r²SCAN run on NbAg2 (P6/mmm) finished: volume = 17.1 Å³ per atom
HSE run on Zr3V2Zn (P4/mmm) (remark: not the ground state; doubtful: it relaxed to a cell whose proportions differ from the given one's by over 8%) finished: energy of formation = 0.06 eV per atom
r²SCAN run on barium metasilicate (R-3m), uniaxially strained by -4.5% along [1-100], zero transverse strain (remark: without LO-TO splitting) finished: top optical phonon = 832 cm⁻¹
GGA-PBEsol run on InAuAs2 (P2/m) (remark: doubtful) finished: mean Fermi velocity = 6.909 10⁵ m/s
PBEsol+D3 run on Cd4S3Te (P-4m2) finished: mean electron mass = 0.10 electron masses
HSE run on PdNiO2 (R-3m), -1% biaxial strain in the (0001) plane finished: density of states within about 0.2 eV of the Fermi level = 0.438 states/eV per atom, mean Fermi velocity = 3.937 10⁵ m/s, energy relative to the unstrained cell = 2.250 meV/atom, mean in-plane stress, positive in tension = -3.541 GPa
GGA-PBEsol run on rock salt strontium monoxide (Fm-3m) finished: highest zone-centre vibration of the computed cell = 306.2 cm⁻¹
GGA-PBEsol run on KTlAu4Nb2S8 (Pm) (remark: without LO-TO splitting) finished: top optical phonon = 425 cm⁻¹
GGA-PBEsol run on HgCd3STe3 (Amm2) finished: highest zone-centre vibration of the computed cell = 248.9 cm⁻¹
PET-MAD-S 1.6 (machine-learned potential) run on Mg2ZnAs2 (P3m1), under biaxial strain of -0.75% in the (0001) plane finished: volume = 19.9 Å³ per atom
r²SCAN run on Heusler HfCo2Sn (Fm-3m) finished: density of states within about 0.2 eV of the Fermi level = 0.182 states/eV per atom, mean Fermi velocity = 5.510 10⁵ m/s, spin polarisation near the Fermi level = 98.57 %, largest spin moment on one atom = 1.211 μB
MACE-MPA-0 (machine-learned potential) run on MgBiO3 (R-3), +2% biaxial strain in the (10-10) plane, other dimensions held finished: energy relative to the unstrained cell = 9.527 meV/atom, mean in-plane stress, positive in tension = 5.210 GPa
DD-RSH-CAM run on BaAl2Se2Te2 (Cccm) finished: computed band gap = 3.41 eV
r²SCAN+rVV10 run on AlSiTe3 (C2/m), under biaxial strain of +1.5% in the (001) plane (remark: without LO-TO splitting) finished: top optical phonon = 500 cm⁻¹
GGA-PBEsol run on Ta2Pb2CGe3 (Pmm2) finished: energy of formation = 0.63 eV per atom
r²SCAN+SOC run on CaYSn2 (P4/mmm) finished: density of states within about 0.2 eV of the Fermi level = 0.543 states/eV per atom, mean Fermi velocity = 6.909 10⁵ m/s
GGA-PBEsol run on CaRuRhAs2 (I-4m2) (remark: without LO-TO splitting) finished: top optical phonon = 269 cm⁻¹
PET-OMat-S+D3(BJ) (machine-learned potential) run on C2H6Zn (P21/c), at 1.5 GPa finished: lowest optical phonon at the zone centre (negative if imaginary) = 71.46 cm⁻¹
r²SCAN+SOC run on Ti4Zn (I4/mmm) finished: volume = 16.6 Å³ per atom
PBEsol+U run on CaIn2Te4 (I-4) finished: computed smallest direct gap = 1.329 eV
PBE0 run on Cd2SeTe (P-4m2), -2.25% uniaxial strain along [001] finished: computed band gap = 1.76 eV
WC run on Ta2CrCo3 (R-3m) finished: density of states within about 0.4 eV of the Fermi level = 1.258 states/eV per atom
DFT-LDA run on Ga3AlN2P2 (P3m1) (remark: doubtful: it includes the strain energy of another functional's geometry) finished: energy of formation = -0.38 eV per atom
AM05 run on B8 baria, under biaxial strain of -2% in the (10-10) plane finished: energy relative to the unstrained cell = 7.149 meV/atom, mean in-plane stress, positive in tension = -2.882 GPa